{"compound": "Sc₄IrCu₃", "space_group": "P4/mmm", "method": "MACE-MPA-0 (machine-learned potential)", "E_f [eV atom⁻¹]": -0.47}
{"compound": "TlLaIn₂Cl₆", "space_group": "R3", "method": "DFT (r2SCAN)", "remark": "doubtful: it relaxed to a cell whose proportions differ from the given one's by over 8%", "E_f [eV atom⁻¹]": -1.68}
{"compound": "RhNi4", "space_group": "I4/mmm", "method": "SevenNet-l3i5 (machine-learned potential)", "E_f [eV atom⁻¹]": 0.05}
{"compound": "Y3InN2", "space_group": "P63/mmc", "method": "PET-OMat-S (machine-learned potential)", "E_f [eV atom⁻¹]": -1.35}
{"compound": "niobium iron antimonide", "space_group": "P6₃mc", "method": "WC", "remark": "doubtful: it includes the strain energy of another functional's geometry", "E_f [eV atom⁻¹]": -0.21}
{"compound": "Rh5InAl4", "space_group": "P4/mmm", "method": "DFT (r2SCAN)", "E_f [eV atom⁻¹]": -1.03}
{"compound": "CdIn₄P₄Se", "space_group": "R3m", "method": "DFT (PBEsol)", "E_f [eV atom⁻¹]": -0.26}
{"compound": "SrCuSe₂", "space_group": "P4/mmm", "method": "DFT-LDA", "remark": "doubtful: it includes the strain energy of another functional's geometry", "E_f [eV atom⁻¹]": -0.96}
{"compound": "Sr4Bi2O", "space_group": "I4/mmm", "method": "r²SCAN+rVV10", "remark": "doubtful: it includes the strain energy of another functional's geometry", "E_f [eV atom⁻¹]": -1.75}
{"compound": "cubic molybdenum monocarbide", "method": "RPA@r²SCAN", "E_f [eV atom⁻¹]": 0.12, "experiment": "MoC (phase not stated): formation enthalpy -8.368 kJ/mol (298 K)"}
{"compound": "Co3Ni2Cu2", "space_group": "R3m", "method": "DFT-LDA", "remark": "doubtful: it includes the strain energy of another functional's geometry", "E_f [eV atom⁻¹]": 0.07}
{"compound": "ordered Sn₀.₅Ge₀.₅C₅", "space_group": "P3m1", "method": "hybrid DFT (HSE06)", "remark": "doubtful: it includes the strain energy of another functional's geometry", "E_f [eV atom⁻¹]": 0.95}
{"compound": "Ca4HgPb2", "space_group": "R-3m", "method": "AM05", "remark": "doubtful: it includes the strain energy of another functional's geometry", "E_f [eV atom⁻¹]": -0.56}
{"compound": "Pb₄ZnSe₃Te₂", "space_group": "R-3m", "method": "mBEEF", "remark": "doubtful: it includes the strain energy of another functional's geometry", "E_f [eV atom⁻¹]": -0.39}
{"compound": "Mg₂LaZnP₃", "space_group": "P6₃/mmc", "method": "DFT (PBEsol)", "E_f [eV atom⁻¹]": -0.82}
{"compound": "LaYSbBi", "space_group": "R3m", "method": "optB88-vdW", "E_f [eV atom⁻¹]": -1.14}
{"compound": "La₂PdCuO₆", "space_group": "R-3", "method": "DFT (r2SCAN)", "E_f [eV atom⁻¹]": -2.27}
{"compound": "ScAg₅As", "space_group": "P4/mmm", "method": "MACE-MPA-0 (machine-learned potential)", "E_f [eV atom⁻¹]": 0.00}
{"compound": "In₂PbZrO₆", "space_group": "R3", "method": "SevenNet-l3i5+D3(BJ) (machine-learned potential)", "E_f [eV atom⁻¹]": -2.00}
{"compound": "ordered MoSn₀.₅Ge₀.₅", "space_group": "R3m", "method": "vdW-DF3-opt2", "remark": "doubtful: it includes the strain energy of another functional's geometry", "E_f [eV atom⁻¹]": 0.26}
{"compound": "Mn₇Ni", "space_group": "Pmmm", "method": "BEEF-vdW", "remark": "doubtful: it includes the strain energy of another functional's geometry", "E_f [eV atom⁻¹]": 0.09}
{"compound": "Ag₄InGaB₂S₈", "space_group": "C2", "method": "DFT (PBEsol)", "E_f [eV atom⁻¹]": -0.38}
{"compound": "Sc4CoCu3", "space_group": "P4/mmm", "method": "AM05", "E_f [eV atom⁻¹]": -0.26}
{"compound": "Cr₂MoSe₄Te₂", "space_group": "P3m1", "method": "hybrid DFT (HSE06)", "remark": "not the ground state; doubtful: it includes the strain energy of another functional's geometry", "E_f [eV atom⁻¹]": -0.12}
{"compound": "Ba₂LuWO₆", "space_group": "P4/mmm", "method": "DFT (r2SCAN)", "E_f [eV atom⁻¹]": -3.06}
{"compound": "Ta₂Co₃Cu", "space_group": "R-3m", "method": "mBEEF", "remark": "doubtful: a missing or small moment may come from starting with too little spin, or none", "E_f [eV atom⁻¹]": -0.04}
{"compound": "LiYbSn", "space_group": "P-6m2", "method": "r²SCAN-L", "remark": "doubtful: it includes the strain energy of another functional's geometry", "E_f [eV atom⁻¹]": -0.64}
{"compound": "chromium diarsenide", "space_group": "C2/m", "method": "PET-OMat-S (machine-learned potential)", "E_f [eV atom⁻¹]": -0.12}
{"compound": "ZnIn₂SnAs₄", "space_group": "I-42m", "method": "DFT (PBEsol)", "E_f [eV atom⁻¹]": -0.17}
{"compound": "Cd2Hg3S4Se", "space_group": "Imm2", "method": "MS-PBEl", "remark": "doubtful: it includes the strain energy of another functional's geometry", "E_f [eV atom⁻¹]": -0.29}
{"compound": "C₄H₆O₂Se₂", "space_group": "P-1", "method": "DFT-LDA", "remark": "doubtful: it includes the strain energy of another functional's geometry", "E_f [eV atom⁻¹]": -0.41}
{"compound": "PtPd3P", "space_group": "C2/m", "method": "DFT (r2SCAN)", "E_f [eV atom⁻¹]": -0.41}